First-principles data

- LiTh2Ir4Si3 (space group P-4m2): r²SCAN electrons per atom (filled shells, Si 3p) 2.8, band centre from the Fermi level (filled shells, Si 3p) -4.06 eV
- Ba3SiI2 (space group Fddd): r2SCAN+rVV10 electrons per atom (filled shells, Ba 5p) 6.0, band centre from the valence band top (filled shells, Ba 5p) -14.00 eV, electrons per atom (filled shells, Si 3p) 4.5, band centre from the valence band top (filled shells, Si 3p) -0.44 eV, electrons per atom (filled shells, I 5p) 5.7, band centre from the valence band top (filled shells, I 5p) -4.64 eV